cubic Ga<sub>2</sub>V<sub>3</sub>N (P4<sub>1</sub>32), O-for-N substitution, 1/4 substitution
functional: HSE06
remark: doubtful: it includes the strain energy of another functional's geometry
substitutional energy: -0.9 eV

tetragonal ordered Ta<sub>0.8</sub>Nb<sub>0.2</sub>Mo(101) slab (P4/mmm), slab thickness = 9.4 Å
functional: r2SCAN
surface energy σ: 3.4 J m-2